Simulation summary

According to rev-vdW-DF2, Al(C2H5)3* → Al(C2H5)2* + C2H5* on the (111) face of Al3Sc, Al/Sc-terminated, with 6.9 Br nm⁻² preadsorbed (cell cross-section 1.16 nm^2) (remark: this method missed its lab check on clean surfaces' barriers; it binds differently on the clean surface) has an E_TS(covered) − E_TS(clean), both relative to the gas phase of 1.75 eV. At the DFT (r2SCAN) level, Be_{i} in Si2Ti in Fddd shows a q_Bader(Be) of 1.32 e, a local magnetic moment on Be of 0 Bohr magnetons, a relaxation volume ΔV_rel of 9.2 Å3, a d_min(Be-Si) of 2.03 Å and a d_min(Be-Ti) of 2.50 Å. At the transition-state theory with Eckart tunneling on ωB97M-V//ωB97X-D3(BJ) level, the gas-phase reaction W(CH3)5(NH2) + NH3 → W(CH3)4(NH2)2 + CH4 (remark: this method missed its lab check on rates) shows a log10 P_rxn (per collision, T = 100 °C, high-pressure limit) of -13.6, a log10 P_rxn (per collision, T = 200 °C, high-pressure limit) of -12.2, a log10 P_rxn (per collision, T = 300 °C, high-pressure limit) of -11.1 and a log10 P_rxn (per collision, T = 400 °C, high-pressure limit) of -10.3. At the r2SCAN on HSE06 geometries level, Cd_{Zr} in m-O2Zr (charge -1, spin 1/2, about C1 symmetry, nucleus: Zr with 7 O at 2.10 to 2.17 Å, 2.1 Å from the atom with the most spin) (remark: this charge is never the stable one; the isotropic part is numerically unsure by about 3 MHz; the isotropic part lacks core polarization; in a test radical the isotropic part was over 25% off the all-electron value) shows an isotropic hyperfine parameter a for zirconium-91 of 12.0 MHz. At the DD-r2SCAN level, a vacancy of O next to interstitial H in alpha-quartz SiO2 in P3221 (net spin 0 μB at charge +1 and 1 μB at charge 0) (remark: one charge is never the lowest (negative U); other motions may carry the capture; one vibration describes it poorly; from an extrapolated curve; such barriers missed their lab check, and real ones can be far lower) shows a hole capture barrier from Marcus theory (initial charge state 0) of 0.69 eV. At the r2SCAN on r2SCAN+rVV10 geometries level, a surface Ir atom (bonded to 9 Ir, and to C of the adsorbate; 0.2 Å above the adsorbate-free surface's top heavy atom) beside reacted Co(CO)3(NO) (split into C2CoNO3 (on Ir) and CO (on Ir)) on bare Ir(111) surface (0.98 nm⁻² coverage) (remark: other products may be lower) shows a ground-state q_Bader(Ir) of 0.09 e and a QTAIM charge of Ir in the presence of the core hole, including the hole's charge of -0.07 e. At the DFT (r2SCAN) level, an SnS-type monolayer of SnSiSe2 (Si and Se above, Sn and Se below) (in a form with the polar displacement turned along the zigzag axis, on the polar form's lattice) (remark: not checked against measurements; the gap closes away from the polar form, so it's sensitive to the k-mesh) shows a ΔE vs. the polar structure of 792.70 meV per 4-atom cell. At the HSE06 on r2SCAN+rVV10 geometries level, wurtzite GaN co-doped with Li (4.17% of cation sites) and Nb (4.17% of cation sites) (σ = 0, Ga44Li2Nb2N48 SQS (one configuration), homogeneous P reversal, wurtzite → h-BN-like → inverted wurtzite) (remark: not checked against measurements) shows a switching barrier E_b of 384.3 meV per formula unit. At the hybrid DFT (HSE06) level, a nearest-neighbor Ga_{i}–P_{N} pair in hexagonal GaN (net magnetization 0 μB (q = +3), 1 μB (q = +2), metastable geometry for q = +2) (remark: one charge is never the lowest (negative U); such values missed their lab check) shows a reorganisation energy λ for q = +3, starting at the q = +2 equilibrium geometry of 0.69 eV, a Huang–Rhys factor S for relaxation in charge state +3 from the geometry of charge state +2 of 17, a ħΩ (charge +3, +3/+2 configuration coordinate) of 36 meV, a reorganisation energy λ for q = +2, starting at the q = +3 equilibrium geometry of 0.58 eV, a Huang–Rhys factor S for relaxation in charge state +2 from the geometry of charge state +3 of 15 and a ħΩ (charge +2, +3/+2 configuration coordinate) of 33 meV. According to DFT-PBEsol, a kink in the B step (close-packed, with a triangular microfacet) on the (111) surface of Pt in Fm-3m (unreconstructed, from the vicinal (13 15 7) surface with kinks 9.7 Å apart and terraces 8.0 Å wide) has an E_kink(unrelaxed) − E_kink(relaxed) of -12 meV and an additional missing neighbours per kink compared with the unkinked step (within 3.32 Å) of 1. According to LAK on r2SCAN geometries, a Ga atom (bonded to 5 O; 3.91 Å from the defect) (the lower in coupling of 2 such) at an O vacancy holding one H (charge +1; as H on metal; the missing O was bonded to 3 Ga; nearest metals Ga at 1.7 Å, Ga at 1.9 Å, Ga at 2.8 Å, Ga at 2.9 Å and Ga at 3.2 Å) in glassy Ga2O3 (remark: such values missed their lab check; a learned potential made the glass) has a ⁷¹Ga QCC (C_Q) of -21.2 MHz. According to optB86b-vdW, a ZrSSe/SnS2 van der Waals bilayer midway between AbC AbC and AbC BcA stacking, upper ZrSSe layer with Se facing SnS2, S facing vacuum and Zr in between (stacking listed bottom to top, anions in uppercase, layers strained to a common in-plane lattice constant) (remark: not checked against measurements; sensitive to the choice of valence shells) has an energy difference ΔE from the AbC AbC configuration of 26.82 meV per unit cell and an interlayer separation measured between the facing planes of atoms of 3.103 Å.